Calculated properties

PbCdSeTe (space group No. 115); DFT (PBEsol) (remark: doubtful); mean electronic relative permittivity 8.888; long-wavelength refractive index (mean over directions) 2.981